Simulation summary

compound, symmetry, case, functional, result
ordered ZnSnAs1.5P0.5, C2, -, "AMSET without the carriers' screening of phonons (r2SCAN's bands fitted to HSE06's, with spin-orbit coupling)", "thermoelectric power from AMSET for 10¹⁹ electrons/cm³ at 600 K -109 μV K⁻¹; 1/τ_POP (electrons, pure crystal, 600 K) 9.9 per ps; relative contribution of polar optical phonons to electron scattering in the pure crystal at 600 K 91 %"
TlIn3S3, Pnnm, "temperature: 600, bands: hse06, carriers: electrons, doping: 19", "AMSET without the carriers' screening of phonons (r2SCAN's bands fitted to HSE06's, with spin-orbit coupling)", "thermoelectric power from AMSET for 10¹⁹ electrons/cm³ at 600 K -247 μV K⁻¹; peak n-type thermoelectric power factor S²σ at 600 K from AMSET 10.5 μW/(cm K²); (S²σ)_max along the best-performing axis (n-type, T = 600 K, AMSET) 11.1 μW/(cm K²); AMSET n-type PF_best/PF_worst at 600 K and the optimal doping for the best axis 1.1; peak n-type ZT at 600 K with an assumed lattice thermal conductivity 0.34"
ZrI2, R-3m, "temperature: 600, bands: hse06, carriers: electrons, doping: 19", "AMSET without the carriers' screening of phonons (r2SCAN's bands fitted to HSE06's, with spin-orbit coupling)", "thermoelectric power from AMSET for 10¹⁹ electrons/cm³ at 600 K -484 μV K⁻¹; peak n-type thermoelectric power factor S²σ at 600 K from AMSET 82.3 μW/(cm K²); (S²σ)_max along the best-performing axis (n-type, T = 600 K, AMSET) 91.0 μW/(cm K²); AMSET n-type PF_best/PF_worst at 600 K and the optimal doping for the best axis 1.2; peak n-type ZT at 600 K with an assumed lattice thermal conductivity 2.42"
LaCo4Sn3Sb9, R3, "temperature: 600, bands: hse06, carriers: electrons, doping: 19", "AMSET without the carriers' screening of phonons (r2SCAN's bands fitted to HSE06's, with spin-orbit coupling)", "thermoelectric power from AMSET for 10¹⁹ electrons/cm³ at 600 K -452 μV K⁻¹; peak n-type thermoelectric power factor S²σ at 600 K from AMSET 59.8 μW/(cm K²); (S²σ)_max along the best-performing axis (n-type, T = 600 K, AMSET) 64.6 μW/(cm K²); AMSET n-type PF_best/PF_worst at 600 K and the optimal doping for the best axis 1.1; peak n-type ZT at 600 K with an assumed lattice thermal conductivity 2.02"
RbTlIn2Se4, I422, "temperature: 600, bands: hse06, carriers: electrons, doping: 19", "AMSET without the carriers' screening of phonons (r2SCAN's bands fitted to HSE06's, with spin-orbit coupling)", "thermoelectric power from AMSET for 10¹⁹ electrons/cm³ at 600 K -395 μV K⁻¹; peak n-type thermoelectric power factor S²σ at 600 K from AMSET 8.3 μW/(cm K²); (S²σ)_max along the best-performing axis (n-type, T = 600 K, AMSET) 12.5 μW/(cm K²); AMSET n-type PF_best/PF_worst at 600 K and the optimal doping for the best axis 2.0; peak n-type ZT at 600 K with an assumed lattice thermal conductivity 0.36"
TlCuZrSe3, Cmcm, "temperature: 600, bands: hse06, carriers: electrons, doping: 19", "AMSET without the carriers' screening of phonons (r2SCAN's bands fitted to HSE06's, with spin-orbit coupling)", "thermoelectric power from AMSET for 10¹⁹ electrons/cm³ at 600 K -478 μV K⁻¹; peak n-type thermoelectric power factor S²σ at 600 K from AMSET 13.6 μW/(cm K²); (S²σ)_max along the best-performing axis (n-type, T = 600 K, AMSET) 39.6 μW/(cm K²); AMSET n-type PF_best/PF_worst at 600 K and the optimal doping for the best axis 61.0; peak n-type ZT at 600 K with an assumed lattice thermal conductivity 0.57"
HgZnSe2, Pna21, "temperature: 600, bands: hse06, carriers: electrons, doping: 19", "AMSET without the carriers' screening of phonons (r2SCAN's bands fitted to HSE06's, with spin-orbit coupling)", "thermoelectric power from AMSET for 10¹⁹ electrons/cm³ at 600 K -113 μV K⁻¹; peak n-type thermoelectric power factor S²σ at 600 K from AMSET 3.4 μW/(cm K²); (S²σ)_max along the best-performing axis (n-type, T = 600 K, AMSET) 3.7 μW/(cm K²); AMSET n-type PF_best/PF_worst at 600 K and the optimal doping for the best axis 1.2; peak n-type ZT at 600 K with an assumed lattice thermal conductivity 0.17"
sulvanite-type Cu3VTe4, P-43m, "temperature: 600, bands: hse06, carriers: electrons, doping: 19", "AMSET without the carriers' screening of phonons (r2SCAN's bands fitted to HSE06's, with spin-orbit coupling)", "thermoelectric power from AMSET for 10¹⁹ electrons/cm³ at 600 K -531 μV K⁻¹; peak n-type thermoelectric power factor S²σ at 600 K from AMSET 48.5 μW/(cm K²); (S²σ)_max along the best-performing axis (n-type, T = 600 K, AMSET) 48.5 μW/(cm K²); AMSET n-type PF_best/PF_worst at 600 K and the optimal doping for the best axis 1.0; peak n-type ZT at 600 K with an assumed lattice thermal conductivity 1.48"
PbCu2O2, C2/c, "temperature: 600, bands: hse06, carriers: electrons, doping: 19", "AMSET without the carriers' screening of phonons (r2SCAN's bands fitted to HSE06's, with spin-orbit coupling)", "thermoelectric power from AMSET for 10¹⁹ electrons/cm³ at 600 K -286 μV K⁻¹; peak n-type thermoelectric power factor S²σ at 600 K from AMSET 3.8 μW/(cm K²); (S²σ)_max along the best-performing axis (n-type, T = 600 K, AMSET) 5.3 μW/(cm K²); AMSET n-type PF_best/PF_worst at 600 K and the optimal doping for the best axis 2.2; peak n-type ZT at 600 K with an assumed lattice thermal conductivity 0.19"
Cs2NaSn3Sb3, P3m1, "temperature: 600, bands: hse06, carriers: electrons, doping: 19", "AMSET without the carriers' screening of phonons (r2SCAN's bands fitted to HSE06's, with spin-orbit coupling)", "thermoelectric power from AMSET for 10¹⁹ electrons/cm³ at 600 K -401 μV K⁻¹; peak n-type thermoelectric power factor S²σ at 600 K from AMSET 35.4 μW/(cm K²); (S²σ)_max along the best-performing axis (n-type, T = 600 K, AMSET) 49.3 μW/(cm K²); AMSET n-type PF_best/PF_worst at 600 K and the optimal doping for the best axis 6.3; peak n-type ZT at 600 K with an assumed lattice thermal conductivity 1.20"
CuAu2TaSe4, P-42m, "temperature: 600, bands: hse06, carriers: electrons, doping: 19", "AMSET without the carriers' screening of phonons (r2SCAN's bands fitted to HSE06's, with spin-orbit coupling)", "thermoelectric power from AMSET for 10¹⁹ electrons/cm³ at 600 K -272 μV K⁻¹; peak n-type thermoelectric power factor S²σ at 600 K from AMSET 10.4 μW/(cm K²); (S²σ)_max along the best-performing axis (n-type, T = 600 K, AMSET) 12.6 μW/(cm K²); AMSET n-type PF_best/PF_worst at 600 K and the optimal doping for the best axis 1.4; peak n-type ZT at 600 K with an assumed lattice thermal conductivity 0.48"